Calculated properties

| compound | symmetry | system | method | remark | surface energy [J/m²] |
|---|---|---|---|---|---|
| NbScSi2(1 0 0) slab | Pmn21 | 3.7 Å thick film | MS2 | doubtful: it includes the strain energy of another functional's geometry | 1.87 |
| NiCo2Fe3(1 0 0) slab | Cmmm | 3.8 Å thick film | MEAM (force field) | - | 2.15 |